When MoCo4Al5 intermetallic in P4/mmm is calculated with DFT (LDA) (remark: doubtful: it includes the strain energy of another functional's geometry), the formation energy per atom is -0.55 eV atom⁻¹.

When the lanthanum aluminum ruthenium oxide LaAlRu2O6 in R3 is calculated with DFT-HSE06 (remark: doubtful: it includes the strain energy of another functional's geometry), the formation energy per atom is -2.09 eV atom⁻¹.

When CaMg6Pr in P-6m2 is calculated with BEEF-vdW, the formation energy per atom is -0.06 eV atom⁻¹.

When Hg4ZnSe4Te in Imm2 is calculated with DFT-r2SCAN, the formation energy per atom is -0.31 eV atom⁻¹.

We ran rSCAN on Zr2MoC2 in P-6m2 (remark: doubtful: it includes the strain energy of another functional's geometry) and found that its formation energy per atom is -0.61 eV atom⁻¹.

We ran TM on VWMo2Se8 in Imm2 (remark: doubtful: it includes the strain energy of another functional's geometry) and found that its formation energy per atom is -0.70 eV atom⁻¹.

When Ni8Al intermetallic in I4/mmm is calculated with DFT-r2SCAN, the formation energy per atom is -0.16 eV atom⁻¹.

When SrCaNi8Sn4 intermetallic in I422 is calculated with TPSS (remark: doubtful: it includes the strain energy of another functional's geometry), the formation energy per atom is -0.34 eV atom⁻¹.